## chlorinated m-HfO2(-111) with 9.2 Cl/nm², ligand transfer Cl* + Hhfac → hfac* + HCl, which hands hfac to a top Hf atom (originally bonded to 4 O and 3 Cl), 1.31 nm² cell
transition-state theory on r2SCAN+rVV10 results
remark: this method missed its lab check on barriers; a lower path may exist; includes the strain of a crowded layer; the saddle may be that of another motion
log10 r (r in s⁻¹ per free site) from the gas phase at 1 Torr, 150 °C: -9.7
log10 r (r in s⁻¹ per free site) from the gas phase at 1 Torr, 250 °C: -7.9
log10 r (r in s⁻¹ per free site) from the gas phase at 1 Torr, 350 °C: -6.6
log10 of the surface reaction rate constant in s⁻¹ at 150 °C, from the adsorbed state: -2.9
log10 of the surface reaction rate constant in s⁻¹ at 250 °C, from the adsorbed state: 0.0
log10 of the surface reaction rate constant in s⁻¹ at 350 °C, from the adsorbed state: 2.0

## amorphous In-Ga-Zn oxide (In:Ga:Zn = 2:1:2), Zn atom (bonded to 4 O at 1.87 to 2.16 Å), defect-free, quenched sample 4
LAK on r2SCAN geometries results
remark: such values missed their lab check; a learned potential made the glass; the sign means little, as η is near 1
⁶⁷Zn quadrupolar coupling constant C_Q: 26.6 MHz

## wz-GaN with a cation-site B concentration of 16.7%, (0001) film at 0% biaxial strain, one quasi-random Ga40B8N48 cell
DFT (LDA) results
remark: not checked against measurements
c-axis longitudinal acoustic velocity with piezoelectric stiffening: 7.20 km/s

## gas-phase reaction WCl5 + Si(OH)2(OSiH3)2 → W(OSi(OH)(OSiH3)2)Cl4 + HCl, second reactant: a molecular model of a geminal silanol; surface modeled: silica
ωB97M-V//ωB97X-D3(BJ) results
remark: not checked against measurements; strong spin-orbit coupling is left out
ΔH‡(298 K) relative to separated reactants on the doublet surface: -20.2 kJ/mol

## Mo(CH3C(CH2)(CH3)N)((CH3)3CN) adsorbed on Mo(321)
rev-vdW-DF2 results
shortest Mo-Mo bond length at the adsorbate/surface interface: 2.42 Å
closest C(ads)–Mo(surf) contact: 2.28 Å
closest H(ads)–Mo(surf) contact: 2.16 Å
closest N(ads)–Mo(surf) contact: 2.10 Å
longest intra-adsorbate C-C bond length: 1.55 Å
r_max(Mo–N), adsorbate-internal bonds: 2.06 Å

## a-InGaZnO (In:Ga:Zn = 1:1:2), O atom (bonded to 1 In, 1 Ga and 1 Zn; 3.81 Å from the defect) at interstitial H (charge -1; as a hydroxyl; nearest metals Zn at 2.5 Å, In at 2.6 Å, Zn at 2.6 Å, Zn at 2.9 Å and Zn at 3.0 Å)
DFT-r2SCAN results
remark: such values missed their lab check; a learned potential made the glass; it may ionize in a larger cell; metals trap two of the electrons, and in HSE06 such forms are almost never as stable as charge +1; includes a lasting rearrangement of the glass
nuclear quadrupole coupling constant C_Q of ¹⁷O: 5.47 MHz
asymmetry parameter η of the electric field gradient tensor: 0.30

## amorphous InGaZnO4 (cooled at 3 K/ps), In atom (neighbours O at 2.07, 2.10, 2.15, 2.19, 2.32 and 2.39 Å; nearest metal In at 3.20 Å; 3.29 Å from the defect) at interstitial H (charge 0; as H on metal; nearest metals Zn at 1.7 Å, Zn at 1.7 Å, Ga at 2.8 Å, In at 3.1 Å and In at 3.2 Å)
DFT-r2SCAN results
remark: a learned potential made the glass; the structure isn't a minimum in HSE06; this form is never the stable one in HSE06
local s spin magnetization inside the PAW sphere: -0.001 electrons
spin-up minus spin-down p occupancy of the atom's PAW sphere: -0.002 electrons
d-orbital spin population in the atom's PAW sphere: 0.001 electrons

## clean Co(0001), Hf atom (in Cl3Hf; bonded to 3 Cl, and to 2 Co of the surface) of the adsorbed product of the step HfCl4 → HfCl3* + Cl*, coverage 1.19 per nm²
r2SCAN on r2SCAN+rVV10 geometries results
remark: the product may have lower forms
ground-state Bader charge of Hf: 2.00 e
net Bader charge of the core-ionized hafnium atom, core-hole charge included: 1.68 e
ground-state local spin moment of Hf: -0.30 μB
on-site spin magnetic moment μs of Hf (XPS final state, with core hole): -0.41 μB
change in adsorbate Bader electron population from the ground state to the core-hole state (overestimates electron transfer): 1.12

## aqueous conversion of [In(C3H4N2)(OH)(H2O)4]²⁺ (octahedral, singlet, ligand bound by 1 ring N, protonated at ring N) to [In(C3H4N2)(OH)(H2O)5]²⁺ (pentagonal bipyramidal, singlet, ligand bound by 1 ring N, protonated at ring N), balanced by liquid water; ligand, in any protonation state: imidazole
LC-ωPBE-D3(BJ)/SMD//B3LYP-D4 with no outer waters results
remark: not checked against measurements
ΔG⦵ at 25 °C: 22.3 kJ/mol

## RuOF2 adsorbed on Ru(0001)
r2SCAN+rVV10//rev-vdW-DF2 results
remark: the same calculation in rev-vdW-DF2 missed its lab check; may be bound too weakly, as this method favours another spin; some starts fell apart, so it may be short-lived
adsorbate binding energy (negative = attractive): -4.64 eV
E_f (vs. Ru(s), HF(g), H2O(g), H2(g)): -0.04 eV

## O interstitial near the amorphous HfO2/amorphous In3GaZn2O8 interface, 5.8 Å into the amorphous In3GaZn2O8 from interface 2, bonded to 1 O at charge +2, bonded to 1 Ga + 2 In + 1 Zn at charge -2
HISS results
remark: one site in one model; shallow levels aren't counted; includes a wider rearrangement of the stack; the defect moves or rebonds away from this site
equilibrium trap charge state with EF at Ev of a-In3GaZn2O8: 2 e
q at EF = E_CBM of amorphous In3GaZn2O8: -2 e

## CCCHCCC* fragmentation step giving CCHCC* + C2* on an IrAl(110) slab with an Al/Ir mixed termination
optB88-vdW//rev-vdW-DF2 results
remark: not checked against measurements
energy change of the surface reaction, each species adsorbed on its own: 0.15 eV

## low quartz (SiO2), Mg_Si-H_i pair, charge -1
DFT-r2SCAN results
q_Bader(O) for one atom 1.2 Å from the defect center: -1.51 e
q_Bader(O) for one atom 1.6 Å from the defect center: -1.58 e
q_Bader(O) for one atom 2.5 Å from the defect center: -1.59 e
q_Bader(O) for one atom 2.6 Å from the defect center: -1.59 e
q_Bader(Si) for one atom 2.7 Å from the defect center: 3.23 e
q_Bader(Si) for one atom 2.9 Å from the defect center: 3.21 e

## anatase-phase TiO2 in which silicon replaces 1 of the titanium atoms in 8 formula units, (001) film at +2% biaxial strain, space group P-42m
r2SCAN+rVV10 results
remark: not checked against measurements
relative contribution of O orbitals to the VB edge: 0.95
relative contribution of Ti orbitals to the VB edge: 0.05
Ti-projected weight of the conduction band edge: 0.98

## a-TiO2 (4.1 OH/nm²), bis(ethylcyclopentadienyl)ruthenium adsorbed on a full inhibitor layer of butanethiol (bound by BuSH + OH* → C4H9S* + H2O; 2.7 per nm²), less one molecule per cell,, 1.46 nm² cell
r2SCAN+rVV10 results
remark: one patch of a glass that a learned potential made
d_min(H_molecule–Ti_surface): 2.99 Å
precursor Ru height above the top non-hydrogen atom of the undisturbed layer: 1.4 Å
net charge of the adsorbed molecule by Bader charge analysis: 0.01 e

## a single Ir adatom on Ir(111) with Mn in a quarter of its top layer
r2SCAN+rVV10 results
remark: not checked against measurements; the program warned about an electronic state; the added element's arrangement is assumed
Ed (hopping, easiest direction): 0.613 eV

## gaseous XeF2⁺, doublet, cation of: xenon difluoride
ωB97X-D3(BJ) results
distance from the xenon centre to a ligand fluorine atom: 1.907 Å
F–Xe–F angle: 152 deg

## hydrolysis of the Si–O bond of Si(CH3)3-OSiH3 (a low-k organosilicate cluster model) in aqueous solution, 3 further explicit waters, in pure water, direct path with no adduct
LC-ωPBE-D3(BJ)/SMD//B3LYP-D4 results
remark: this method missed its lab check
ΔG(separated reactants → reactant complex) at 25 °C: 22.0 kJ/mol
Gibbs free energy of the transition state (Si–O formation, Si–O cleavage and 4 H transfers) relative to the separated reactants at 25 °C: 151.3 kJ/mol
relative free energy of the product complex (PC) at 25 °C, with the sum of the isolated reactants set to zero: 31.2 kJ/mol

## HfCo3B2 [P6/mmm, #191], r2SCAN structure
r2SCAN + spin-orbit coupling results
remark: the lattice has imaginary phonons at 295 K in one or more functionals
ballistic conductance per unit area across the (0001) plane: 0.934 ×10¹⁵ S/m²
ballistic conductance per unit area across the (10-10) plane: 0.377 ×10¹⁵ S/m²
ballistic conductance per unit area across the (11-20) plane: 0.377 ×10¹⁵ S/m²
ballistic conductance per unit area across the (10-11) plane: 0.821 ×10¹⁵ S/m²

## a-InGaZnO (In:Ga:Zn = 4:1:1), O atom (of a hydroxyl; neighbours In at 2.16 Å (which has 6 O), Zn at 2.21 Å (5 O), In at 2.40 Å (5 O); H at 1.002 Å; 1.0 Å from the defect) at interstitial H (charge -1; as a hydroxyl; nearest metals In at 2.6 Å, In at 2.6 Å, Zn at 2.7 Å, In at 2.8 Å and In at 2.8 Å)
DFT-r2SCAN results
remark: not checked against measurements; a learned potential made the glass; metals trap two of the electrons, and in HSE06 such forms are almost never as stable as charge +1; without the cell's charged background, about 0.2 eV higher per unit of positive charge; with the core hole its sign may differ
O 1s BE shift (initial state only) vs. mean O BE of the defect-free film: 0.11 eV
initial-state O 1s core-level binding energy shift relative to the same atom in the defect-free structure: 0.13 eV

## CH3C(CH2)(CH3)N(a) → CH3C(CH3)N(a) + CH2(a) at the Si-terminated TaSi2(10-12) surface
rev-vdW-DF2 results
remark: not checked against measurements; the surface itself rearranges
energy change of the surface reaction, each species adsorbed on its own: 0.40 eV

## the aqueous equilibrium [In(H2O)6]³⁺ + H2P2O7²⁻ ⇌ [In(H2P2O7)(H2O)5]⁺ + H2O, ligand, in any protonation state: pyrophosphate
r2SCAN-D4/SMD//B3LYP-D4 with 12 explicit outer waters results
remark: the same calculation in ωB97M-V/SMD missed its lab check; the method's mean absolute error on like measurements is 1.9 log units
log K for binding at 25 °C: 4.7

## C15 LaPt2 [Fd-3m], r2SCAN structure
PBEsol + Boltzmann transport with a constant relaxation time results
remark: the same calculation in r2SCAN missed its lab check on Hall coefficients for a constant mean free path
initial slope dρ_H/dB of the ordinary Hall resistivity at 295 K (negative if electron-like): 14.7 ×10⁻¹⁰ m³/C

## cyclo-CH2CH2CH2CH2CH2CH2 adsorbed on Rh(211)
rev-vdW-DF2 results
remark: this method missed its lab check on binding energies
adsorption free energy in the harmonic approximation at 200 °C and 10 Pa: 0.29 eV
adsorption free energy in the harmonic approximation at 300 °C and 10 Pa: 0.52 eV
adsorption free energy in the harmonic approximation at 400 °C and 10 Pa: 0.74 eV